Calculated properties

Within LDA, TaNiCo4 (F-43m) is found to have a magnetic moment of 0.63 Bohr magnetons per atom.

Within PBEsol+D4, CsHF (C2/m) is found to have a static εr of 6.5.

Within PBEsol+D3(BJ)-ATM, Rb2SeCl4Br2 (I4/mmm) is found to have a relative permittivity εr (electronic contribution, averaged over directions) of 4.313, a mean long-wavelength refractive index of 2.077 and a signed birefringence (nε − nω) of 0.159.

Sn3TeSe8 (R-3m) (+2.25% [11-20]/[0001] shear strain) was studied in r²SCAN+D3(BJ), where its average nearest-neighbor distance equals 2.722 Å, its distance from tin to the closest atom in its first coordination shell equals 2.713 Å and its first-shell Sn bond distance (max.) equals 2.720 Å.

Within TPSS, Al4PAs2Sb (P-4m2) is found to have a formation energy of -0.40 eV per atom.

Within r²SCAN, VTiAs (P4/nmm) is found to have a ρ × λ parallel to the c axis of 31.02 10⁻¹⁶ Ω m².

Within optPBE-vdW, BiScBa2O6 (R-3) is found to have a formation energy of -2.68 eV per atom.

Pd2HfMg (Cmmm) was studied in PBEsol, where its electronic DOS in a window of about ±0.4 eV centered on the Fermi energy equals 0.601 states/eV per atom.